Calculated properties

InGaZnO4, PKA on the O sublattice, layered Ga/Zn-ordered phase, b < a < c, coordinated to 2 Ga + 2 Zn, 182 atoms, T = 0 K, direction [-0.03 -1 -0.16] at 44° to the closest bond, passing 0.7 Å from the Ga atom 3.9 Å along the path, one run at 17.2 eV recoil by r2SCAN molecular dynamics (remark: may be off, as a trajectory didn't conserve energy well) → recoil atom displacement after 3.12 fs 0.44 Å, recoil atom displacement after 3.91 fs 0.55 Å, recoil atom displacement after 5.5 fs 0.76 Å, recoil atom displacement after 8.9 fs 1.15 Å, recoil atom displacement after 12.78 fs 1.54 Å, recoil atom displacement after 19.33 fs 2.09 Å
monoclinic ZrO2 (P21/c), Ga on Zr's site next to Hf on Zr's site, charge 0, spin 1/2, about C1 symmetry, nucleus: Zr with 7 O at 2.03 to 2.28 Å, 2.28 Å from the atom with the most spin by PBEsol on HSE06 geometries (remark: a lower, rearranged state exists; the isotropic part lacks core polarization) → ⁹¹Zr anisotropic hyperfine coupling constant b (A∥ = a + 2b) 0.41 MHz
short-circuited metal-insulator-metal stack (metal: Ni(111), insulator: wurtzite Al0.67Sc0.33N(0001)), 8 cation layers thick, ordered alloy with zigzag minority-cation chains, fcc Ni strained to match the film, abrupt interfaces, single domain, layers numbered from the interface the polarization points away from by r2SCAN+rVV10 (remark: not checked against measurements) → cation ⟨q_Bader⟩ in cation layer 7 2.23 e, cation ⟨q_Bader⟩ in cation layer 8 2.15 e
an O vacancy near the interface of nitrided SiO2 on the polar faces of 4H-SiC, 0.4 Å into the amorphous SiO2 from interface 1, the Si face, (0001), of 4H-SiC against nitrided SiO2, total charge 0, reaction: Si-Si + HF → Si-F + H-Si by RPBE + transition-state theory with a kT/h prefactor (remark: one path at one site in one model; may include a change elsewhere in the stack; not checked against measurements) → log10 of the zero-point-energy-corrected forward reaction frequency in Hz (s⁻¹) at 125 °C 0.6, log10 of the zero-point-energy-corrected forward reaction frequency in Hz (s⁻¹) at 400 °C 5.9, decadic logarithm of the ZPVE-corrected rate constant of the reverse reaction in s⁻¹ at 125 °C -11.5, decadic logarithm of the ZPVE-corrected rate constant of the reverse reaction in s⁻¹ at 400 °C -1.3
clean (-111)-oriented monoclinic HfO2 surface, Cl atom (bonded to Al) of intact adsorbed AlCl3, areal coverage of 0.76 per square nanometer by HSE06 ΔSCF on r2SCAN+rVV10 geometries (remark: its lab check passed, but had no case like this) → Cl 2p3/2 core-level binding energy (CLBE, from the surface's pre-adsorption vacuum level, aligned to one measured peak) 204.19 eV
protonolysis reaction PtCl2(CO)2 + CH3C(O)OH → Pt(CH3C(O)O)Cl(CO)2 + HCl in the gas phase by transition-state theory with Eckart tunneling on PBE0-D3(BJ)//ωB97X-D3(BJ) (remark: the same calculation in ωB97M-V missed its lab check on rates) → log10(k∞/cm³ molecule⁻¹ s⁻¹) at 100 °C -20.4, log10(k∞/cm³ molecule⁻¹ s⁻¹) at 200 °C -18.9, log10(k∞/cm³ molecule⁻¹ s⁻¹) at 300 °C -18.2, log10(k∞/cm³ molecule⁻¹ s⁻¹) at 400 °C -17.8
HfC (Fm-3m), Fe migration by the vacancy mechanism, on C's site, paired with a vacancy of C by PBEsol on r2SCAN geometries (remark: not checked against measurements) → solute–vacancy binding energy (positive = attractive) 0.29 eV
amorphous oxide with a metal composition of In:Ga:Zn = 5:1:6, In atom (bonded to 5 O; to 6 O without the defect; 3.39 Å from the defect) at interstitial H (charge +1; as a hydroxyl; nearest metals In at 2.6 Å, Zn at 2.7 Å, In at 2.8 Å, In at 2.8 Å and Ga at 2.9 Å) by r²SCAN (remark: not checked against measurements; a learned potential made the glass; without the cell's charged background, about 0.2 eV higher per unit of positive charge; with the core hole its sign may differ) → In 1s XPS binding energy shift (initial-state approximation) referenced to the mean of all In sites in the defect-free film 0.08 eV, initial-state In 1s core-level binding energy shift relative to the same atom in the defect-free structure -0.07 eV
reaction HF* → F* + H* on Si-terminated MnP-type RhSi(011) (axes b < a < c) precovered with 17.7 F per nm², lateral cell area: 1.58 nm² by r2SCAN+rVV10//rev-vdW-DF2 (remark: the same calculation in rev-vdW-DF2 missed its lab check on clean surfaces' barriers; the layer has a lower arrangement that the search missed; the surface itself rearranges; the layer rearranges into a lower form than its reference; may include a further rebuilding of the surface; the clean surface was searched harder than the layer; only an estimate, as no saddle converged; a reactant or product has no intact minimum) → difference in gas-referenced transition-state energy between the covered and clean surfaces (covered − clean) 0.99 eV
θ-Al2O3, pair made of Mg incorporated on the Al sublattice and N incorporated on the O sublattice (Mg_Al–N_O), charge +1, at a 3-fold site of O, C1 symmetry, atom: the defect's N, with 1 O and 2 Al as neighbours by r²SCAN → on-site IFC along the stiffest principal axis (rest of the lattice fixed) 33.5 eV/Å², second-largest eigenvalue of the single-atom Hessian (all other atoms frozen) 20.6 eV/Å², on-site IFC (softest axis, other atoms fixed) 7.78 eV/Å²
α-cristobalite SiO2(101) with 4.9 single Si-OH groups per nm², reaction O-GaCl2* + Sb(SiMe3)3 → O-GaCl(Sb(SiMe3)2)* + SiMe3Cl (ligand swap with a co-reactant; following O-H* + GaCl3 → O-GaCl2* + HCl; the grafted Ga is bonded to one O and one OH of the surface), lateral cell area of 1.63 nm² by RPBE//r2SCAN+rVV10 (remark: not checked against measurements) → activation barrier from the adsorbed state 1.39 eV, apparent barrier referenced to separated reactants 1.14 eV, reverse barrier from the adsorbed products 0.93 eV
Ru (No. 194), ordered alloy with Ta substituting for 1 of 16 Ru atoms, P-6m2 Ru15Ta cell, zero net charge, [0001] tensile loading, transverse and shear stresses relaxed by r²SCAN (remark: run without spin, though a magnetic state lies lower at the highest stress) → lateral strain ε_lat parallel to [2-1-10] at 1% axial extension -0.2 %, lateral strain ε_lat parallel to [2-1-10] at 2.5% axial extension -0.6 %, lateral strain ε_lat parallel to [2-1-10] at 5% axial extension -1.0 %, lateral strain ε_lat parallel to [2-1-10] at 7.5% axial extension -1.4 %, lateral strain ε_lat parallel to [2-1-10] at 8.8% axial extension -1.6 %, lateral strain ε_lat parallel to [2-1-10] at 10% axial extension -1.8 %
La-doped polar orthorhombic ZrO2 (Pca2₁) with La on 6.25% of cation sites and charge-compensating vacancies on 1.56% of O sites, polar-phase (111) in-plane lattice, ε∥ = +3%, this phase in its lowest-energy epitaxial orientation, single quasirandom Zr30La2O63 supercell by r2SCAN+rVV10 (remark: not checked against measurements) → minimum pseudocubic lattice parameter 5.151 Å, median of the three pseudocubic lattice parameters 5.217 Å, length of the longest pseudocubic cell edge 5.303 Å
B4 ZnO, As incorporated on the O sublattice (As_O), total spin moment of 1 μB in the 0 charge state and 0 μB in the -1 charge state by r2SCAN + one-dimensional multiphonon theory with HSE06 coupling (remark: from an extrapolated curve; other routes probably dominate; such values missed their lab check badly, and real capture can be far faster) → direct non-radiative multiphonon capture cross-section for holes at 300 K, defect initially in charge state -1 4.6e-16 cm²
ZrF4(s) (C2/c), etch reaction ZrF4(s) + 2 PEt3(g) → ZrF4(PEt3)2(g) by ωB97M-V//r2SCAN+rVV10 (remark: only r2SCAN+rVV10 has a lab check's verdict) → ΔE_overall per atom removed 0.83 eV
otherwise H-saturated Si(111) surface, band of the Si-Si stretch of SiH2 bonded to Cl and Si (mixed with the motion of the slab's own bonds; one mode per cell) at the reacting site after the step SiH2Cl2(g) → SiH2Cl* + Cl* (at two neighbouring top atoms (bare Si and bare Si)), A_cell = 1.2 nm² by GGA-PBEsol (remark: the product may have lower forms) → mean bond distance of the stretching bonds 2.354 Å
reaction Rh(hfac)(CO)2* → Rh(hfac)(CO)* + CO* on Rh(211) precovered with 5.6 CH3 per nm², 1.78 nm² cell, hfac: hexafluoroacetylacetonate by rev-vdW-DF2 (remark: this method missed its lab check on clean surfaces' barriers) → reaction barrier measured from the adsorbed reactant 0.36 eV, TS energy vs. gas-phase reactant -1.51 eV, difference in gas-referenced transition-state energy between the covered and clean surfaces (covered − clean) 2.26 eV
amorphous oxide with a metal composition of In:Ga:Zn = 3:2:1, Ga atom (neighbours O at 1.87, 1.87 and 1.95 Å; H at 1.61 and 2.00 Å; nearest metal Zn at 3.17 Å; 1.61 Å from the defect) at an O vacancy holding two H (charge 0; as two H on metals; the missing O was bonded to 1 In, 1 Ga and 1 Zn; nearest metals Ga at 1.8 Å, Zn at 1.9 Å, In at 2.2 Å, Ga at 3.2 Å and Ga at 3.5 Å) by r²SCAN (remark: such values missed their lab check; a learned potential made the glass) → ⁷¹Ga quadrupole coupling constant (C_Q) -17.5 MHz, electric-field-gradient (EFG) asymmetry η 0.30
cubic Dy2O3 (No. 206), Nb incorporated on the Dy sublattice (Nb_Dy), 8a site, CN = 6 (O), d_avg = 2.28 Å by DD-RSH-CAM → nearest-neighbor Nb-O distance (charge state +2) 1.99 Å, magnitude of the Nb displacement from its lattice site for defect charge +2 0.00 Å, nearest-neighbor Nb-O distance (charge state +1) 2.08 Å, magnitude of the Nb displacement from its lattice site for defect charge +1 0.00 Å, nearest-neighbor Nb-O distance (charge state 0) 2.16 Å, magnitude of the Nb displacement from its lattice site for defect charge 0 0.00 Å
one Sc atom on a free-standing 1H-WSe2 sheet with a WSe3 vacancy complex cut from the top side, three Se neighbours of the missing W being absent by rev-vdW-DF2 on r2SCAN+rVV10 geometries (remark: the same calculation in r2SCAN+rVV10 missed its lab check) → binding strength at the deepest site, measured from the isolated atom (positive if bound) 6.21 eV, transition-state energy relative to the isolated atom, for passage through the sheet -5.72 eV, energy relative to an adatom on the pristine sheet at its deepest site -4.72 eV, transition-state energy of through-layer migration, adatom on the pristine layer as reference -4.24 eV
gaseous La(iPrCp), name: (isopropylcyclopentadienyl)lanthanum by CCSD(T)//ωB97X-D3(BJ) (remark: not checked against measurements; a ground state's spin is unsure; not a one-electron transition, so may not be a spectrum's first strong band) → vertical IE 4.86 eV
amorphous InZnO_x (In/Zn = 1/3), In atom (bonded to 6 O; 3.21 Å from the defect) at an O vacancy with one H 2.4 Å away (charge -1; as H on metal; the missing O was bonded to 1 In and 3 Zn; the metals nearest to the vacant site are In at 1.7 Å, Zn at 1.8 Å, Zn at 2.0 Å, Zn at 2.3 Å and In at 3.3 Å) by HSE06 on r2SCAN geometries (remark: such values missed their lab check, which had only other elements; a learned potential made the glass; it may ionize in a larger cell; metals trap two of the electrons, and in HSE06 such forms are almost never as stable as charge +1) → C_Q(¹¹⁵In) -205 MHz
bare Pd(111), ordered monolayer of the carboxylic acid C9H18O2 (R-COOH → RCOO* + ½ H2, R = octyl), 5.09 molecules per nm², 1 per cell by rev-vdW-DF2 (remark: this kind of calculation missed its lab check; r2SCAN+rVV10's magnetism here may be an artefact; such tilts were far too large) → θ_tilt of the chains (vs surface normal) 29 deg
trigonal V2N (No. 162), Cr diffusion via vacancies, replacing vanadium, with a vanadium-site vacancy as its partner by optB86b-vdW on r2SCAN geometries (remark: the same calculation in r2SCAN missed its lab check) → activation energy of diffusion at a fixed vacancy concentration 2.49 eV
unmodified tantalum (110), ordered monolayer of the phosphonic acid C8H19O3P (R-PO(OH)2 → RPO3* + H2, R = octyl), 1-molecule cell, 4.35 molecules/nm² by optB88-vdW on rev-vdW-DF2 geometries (remark: not checked against measurements; noisy by about 0.05 eV) → Φ_bare 4.99 eV
CH2CH(ads) → C2H2(ads) + H(ads) on RuAl(110) with mixed Al/Ru termination by rev-vdW-DF2 (remark: this method missed its lab check; the saddle is mainly another motion than the bond's breaking) → reaction barrier measured from the adsorbed reactant 0.42 eV
orthorhombic TiSi2 (No. 70), Bi diffusion via vacancies, substitutional on the Si site, paired with a Si vacancy, a < b < c setting, chemical potentials limited by the elemental phases or spontaneous vacancy formation, competing compounds neglected by RPBE on r2SCAN geometries (remark: the same calculation in r2SCAN missed its lab check; diffusion in real samples may be far faster) → Ea for diffusion, equilibrium cv, Ti-rich 1.98 eV, Ea for diffusion, equilibrium cv, Si-rich 2.75 eV
elementary step HCN* → CN* + H* on the Al/Cu-terminated η2-CuAl(001) surface, with cell axes ordered b < c < a by rev-vdW-DF2 (remark: not checked against measurements) → surface reaction energy ΔE, each adsorbate in its own cell -0.13 eV
gaseous AsH(NH2), name: amidohydridoarsenic by binary-encounter-Bethe (BEB) theory on Hartree-Fock orbitals with an ωB97M-V threshold (remark: this method missed its lab check) → peak electron-impact total ionization cross section (TICS) 7.08 Å²
clean AlN(10-10) surface, B atom (bonded to 3 F, and to N of the surface) of intact adsorbed BF3, areal coverage of 1.08 per square nanometer by PBEsol ΔSCF on r2SCAN+rVV10 geometries (remark: its lab check passed, but had no case like this; at best metastable, as a reacted form is lower; a bond of the surface opens) → B 1s core-level binding energy (CLBE, from the surface's pre-adsorption vacuum level, aligned to one measured peak) 199.14 eV
interstitial O atom in the vicinity of the a-Al2O3/a-InGaZn4O7 interface, d = 6.7 Å from interface 1 into the a-InGaZn4O7, bonded to 2 O (charge +2), bonded to 1 Ga, 1 In and 2 Zn (charge -2) by HSE (remark: one site in one model) → total spin magnetisation in charge state +2 0.00 Bohr magnetons, shortest bond length of the O atom, to O, charge state +2 1.410 Å, q_IAO(O), charge state +2 -0.03 e
Si0.5Ge0.5(100)-(2×1), with one H on each dimer atom, then modified (added O: 13.1 per nm²), recoil ejection of Si(OH)2 from the surface, kick along the outward normal to the group Si(OH)2 as a whole, which has 2 Si-O bonds to the surface and whose Si lies 1.80 Å below the highest atom, 1.22 nm² cell at 0 K, one trajectory after a recoil of 12.34 eV, the departing fragment being the kicked atoms with any ligands that hung on them, less any that have broken away by r2SCAN molecular dynamics → magnetic moment within the departing fragment's atomic spheres at 8.46 fs 0.00 Bohr magnetons, magnetic moment within the departing fragment's atomic spheres at 19.42 fs 0.00 Bohr magnetons, magnetic moment within the departing fragment's atomic spheres at 34.04 fs 0.00 Bohr magnetons, magnetic moment within the departing fragment's atomic spheres at 57.27 fs 0.00 Bohr magnetons, magnetic moment within the departing fragment's atomic spheres at 102.44 fs 0.00 Bohr magnetons